Calculated properties

| Formula | Symmetry | Case | Functional | Remark | Result |
|---|---|---|---|---|---|
| N on Si's site with added H near the interface of nitrided SiO2 on 4H-SiC(11-20) | - | Δz = 2.3 Å into 4H-SiC from interface 1 | r2SCAN | one site in one model; includes a wider rearrangement of the stack; the passivant doesn't stay bonded at the defect; its depth differs with its charge; not checked against measurements | binding energy of H (positive for bound) referenced to the H interstitial 6.8 Å deep in 4H-SiC, E_F at the valence-band maximum of 4H-SiC 1.72 eV |
| isolated slab with 5 metal-atom layers built from bulk antipolar Pbca Hf0.5Zr0.5O2 in the (211) orientation | - | indexed with a = 10.0 Å, b = 5.2 Å, c = 5.1 Å, alternating Hf/Zr layers, coverage of 8 H2O per 90 Å² surface cell on each side | PBEsol on r2SCAN+rVV10 geometries | not checked against measurements; some molecules are loosely bound and turn easily; sensitive to the arrangement of H | magnitude of the vacuum-level offset between the two faces 0.40 eV |
| the reaction SiH3CH3* → SiH2CH3* + H* on Si-terminated PtSi(011) (axes b < a < c) precovered with 4.4 PF3 per nm² | - | 1.58 nm² cell | RPBE//rev-vdW-DF2 | the layer has a lower arrangement that the search missed; counts from the reactant's rearranged layer; the search may have missed a lower arrangement of the layer | coverage-induced shift of the transition-state energy from its clean-surface value, both relative to the gas phase 0.58 eV |
| monoclinic ZrO2 | #14 | mercury at the zirconium position (Hg_Zr), charge -1, spin 1/2, about C1 symmetry, nucleus: Hg with 6 O at 2.12 to 2.43 Å, part of the defect, 2.2 Å from the atom with the most spin | DD-PBE0 on HSE06 geometries | this charge is never the stable one; the isotropic part lacks core polarization | ¹⁹⁹Hg isotropic hyperfine parameter a -1673 MHz; anisotropic ¹⁹⁹Hg hyperfine constant b (A∥ = a + 2b) -117 MHz |
| wurtzite AlN | P63mc | Be on Al's site next to Ge on Al's site, charge -1, spin 1/2, about Cs symmetry, nucleus: Al with 4 N at 1.89 to 1.90 Å, 5.19 Å from the atom with the most spin, mean of 2 alike | r2SCAN on HSE06 geometries | this charge is never the stable one; rough, as it's sensitive to the k-mesh; the isotropic part lacks core polarization | ²⁷Al Fermi contact coupling A_iso 20.7 MHz; ²⁷Al anisotropic hyperfine constant b (A∥ = a + 2b) 0.49 MHz |
| amorphous InGaZnO4 surface model (OH coverage = 6.9 nm⁻²) | - | loss peak (mostly the O-H stretch of hydrogen-bonded OH bonded to In and Zr) in the infrared difference spectrum (after less before, reacting groups only, field normal to the surface, 20 cm-1 line width) of the step O-ZrCl3* + H2O → O-ZrCl2(OH)* + HCl (earlier: ZrCl4 binds at O-H and loses Cl as HCl), computational cell 1.2 nm² in area | r2SCAN+rVV10 | not checked against measurements; one small patch, and a learned potential made the glass; other bonds also changed, which the equation doesn't show; the product may have lower forms | loss of infrared intensity per cell, expressed as that of a single line of equal height 450 km/mol |
| the aqueous oxidation of the Si-Si bond of Si(OH)2-Si on an edge of a ten-atom cage cut from silicon and capped with H, as on a (100) face (a cluster model of silicon) by H2O2 with HF | - | 3 further explicit waters, etchant at 1 mol/L, its parts already together, multistep oxidation | LC-ωPBE-D3(BJ)/SMD//B3LYP-D4 | this method missed its lab check | activation free energy at 25 °C (largest rise from the reactants or any earlier minimum) 102.5 kJ/mol; per-bond log10 TST rate (rate in s⁻¹) for 1 M preassociated etchant at T = 25 °C -5.2 |
| OH⁻-driven cleavage of the Si-O linkage of Si(OH)2F-OH in water | - | 3 additional explicit H₂O, etchant at 1 mol L⁻¹, associative reaction path | PBE0-D3(BJ)/SMD//B3LYP-D4 | this method missed its lab check; the change with temperature is unreliable | base-10 logarithm of the per-bond Eyring rate in s⁻¹ at 80 °C and an etchant concentration of 1 mol L⁻¹ 4.9 |
| gaseous Te(NHMe)(NEtMe) | - | name: (ethylmethylamido)(methylamido)tellurium | binary-encounter-Bethe (BEB) theory on Hartree-Fock orbitals with an ωB97M-V threshold | not checked against measurements | total electron ionization cross section at 8 eV 0.0241 Å²; total electron ionization cross section at 10 eV 0.811 Å²; total electron ionization cross section at 12 eV 1.88 Å²; total electron ionization cross section at 15 eV 3.84 Å²; total electron ionization cross section at 20 eV 8.09 Å²; total electron ionization cross section at 30 eV 14.3 Å² |
| hexagonal La2O3 | - | germanium–nitrogen complex (Ge_La–N_O), charge +1, spin 1/2, on the O site with 4 La at a mean 2.39 Å, about C1 symmetry, nucleus: La with 6 O at 2.36 to 2.69 Å and 1 N at 2.73 Å, 2.73 Å from the atom with the most spin | r2SCAN on HSE06 geometries | this charge is never the stable one; the isotropic part lacks core polarization | A_iso(¹³⁹La) 43.7 MHz; lanthanum-139 axial hyperfine parameter b (with A∥ = a + 2b) 16.6 MHz |
| amorphous phase of Al2SiO5 | - | one Kr atom, at one cell's bottleneck, in a ring of 4 Al, 2 Si and 6 O atoms, centred 1.37 Å from the nearest atom of the undisturbed glass, closest contact Kr to Al 2.60 Å, at the transition state | r2SCAN+rVV10 | a learned potential made the glass; bonds of the glass change | largest harmonic wavenumber of the guest species with the host immobilized 220 1/cm; 2nd highest harmonic frequency from the guest-only partial Hessian 160 1/cm |
| Ba-doped polar orthorhombic Hf0.5Zr0.5O2 (Pca2₁) with Ba on 3.12% of cation sites and charge-compensating vacancies on 1.56% of O sites | - | biaxially strained (-2%) (001) film, single Zr16Hf15BaO63 SQS, coherent polarization reversal, O-crossing path through Pbcm (cation planes traversed) | r2SCAN+rVV10 | not checked against measurements | transition-state energy for polarization switching, relative to the initial polar state 124.4 meV per formula unit; energy difference between the reversed and initial states at fixed dopant positions 0.6 meV per formula unit; spontaneous polarization P_s (half the switched charge along c) 62.1 μC cm⁻² |
| interstitial F in amorphous In-Ga-Zn oxide (In:Ga:Zn = 3:1:1) | - | - | HSE06 (relaxed in HSE06) | a learned potential made the glass; not checked against measurements; a lower hop is often missed; one hop doesn't show how mobile it is | σ(E_m,min) over sites, F single hop, q = -1 0.29 eV |
| TaSi2 | P6222 | Bi on Si's site | r2SCAN | not checked against measurements | Bi impurity formation energy, referenced to bulk Bi and bulk Si 3.55 eV |
| InGaZnO4:Y (R3m, 11.1% substitution on the In site, [Y] = 1.4×10²¹ cm⁻³) | - | crystalline, Ga and Zn in distinct layers, ordered neutral dopants, lattice constants fixed at pristine r2SCAN values, SOC neglected | HSE06 on r2SCAN geometries | not checked against measurements | VBM shift upon doping, with host-core alignment -0.010 eV; valence-band-edge spectral weight after doping 98 %; atom-projected weight of Y at the valence band edge E_V 0.1 %; ΔE_CBM (doped minus undoped, host cores aligned) 0.139 eV; band-unfolding weight of the CBM state 96 %; atom-projected weight of Y at the conduction band edge E_C 0.9 % |
| amorphous 2:3:1 indium-gallium-zinc oxide | - | O atom (bonded to 1 In, 2 Ga and 1 Zn at 1.88 to 2.29 Å), undefected host, quenched structure no. 5 | r2SCAN | such values missed their lab check; a learned potential made the glass | nuclear quadrupole coupling constant C_Q of ¹⁷O -3.23 MHz; quadrupolar asymmetry 0.35 |